First-principles data

With optB88-vdW, we obtain for La2Sb [P4/nmm] a density of states N(E) averaged over approximately E$_F$ ± 0.2 eV of 1.174 states/eV per atom.